First-principles data

HSE06 hybrid DFT run on V3Al (No. 65), neutral vanadium vacancy (Vac_V) (next to 4 Al and 10 V), 36-atom cell, Al-rich (remark: doubtful: it includes the strain energy of another functional's geometry) finished: ΔEf = 2.39 eV
SevenNet-0 (machine-learned potential) run on AgBi2F8 (No. 12) finished: lowest Γ-point phonon frequency excluding acoustic modes (imaginary reported as negative) = 31.63 cm^-1
MACE-MPA-0 (machine-learned potential) run on MgZrAg (No. 129), (100) face, 11.5 Å film finished: γ_surf = 1.21 J/m²
r2SCAN meta-GGA run on MgZnSi2As4 (No. 40) finished: enthalpy of formation = -0.25 eV atom⁻¹
r2SCAN+D4 run on Al2TeSe4 (No. 87), (100) face, 11.2 Å film finished: IP = 6.05 eV
HISS run on SrSnO3 (No. 167), (11-20) face, 11.5 Å film finished: electron affinity = 4.00 eV
DFT-LDA run on Ir2CoZn (No. 99), (110) face, 7.6 Å film finished: D(E) averaged from about 0.2 eV below to about 0.2 eV above EF = 1.274 states/eV per atom, DOS spin polarization near EF = -25.11 %, max. atomic spin moment ms = 1.332 Bohr magnetons
DFT (PBEsol) run on MnCo3PtNi3 (No. 25), Ga-on-Pt substitution (GaPt), 1 in 4 finished: cell length a = 3.511 angstrom, lattice constant b = 3.562 angstrom, c = 7.125 angstrom, mean distance between the dopant and its 12 nearest neighbours = 2.508 angstrom, atomic volume change ΔΩ/Ω0 = -0.928 %
r2SCAN meta-GGA run on ZnMoO4 (No. 13), (001) face, 4.9 Å film finished: electron affinity = 4.46 eV
HSE06 hybrid DFT run on Ba4Zn2In (R-3m), (10-11) surface, 14.6 Å film finished: E_vac − EF = 2.28 eV
HISS run on Ta2Nb3C2N3 (No. 156), neutral C interstitial (C_i), 40-atom cell finished: D(E) averaged from about 0.4 eV below to about 0.4 eV above EF = 0.217 states/eV per atom
PET-MAD-S 1.6 (machine-learned potential) run on In2AlSb3 (No. 44) finished: volume = 33.0 A^3/atom
DFT (PBEsol) run on Hg3Zn5SSe7 (No. 6), In-on-Hg substitution (InHg) (next to 4 Se), 1 in 6 finished: theoretical largest gap near EF = 0.247 eV, theoretical energy gap between occupied and unoccupied states = 0.000 eV
rVV10 run on Nb9BiS17 (No. 160) finished: D(E) averaged from about 0.4 eV below to about 0.4 eV above EF = 0.504 states/eV per atom
MACE-MPA-0 (machine-learned potential) run on PtBi2 (No. 164), neutral Pt interstitial (Pt_i), 27-atom cell, Bi-rich (remark: doubtful: it relaxed to a cell whose proportions differ from the given one's by over 8%) finished: ΔEf = 0.41 eV
N12-SX run on Rb2CaZn2S4 (C2/m) finished: theoretical smallest direct gap = 3.541 eV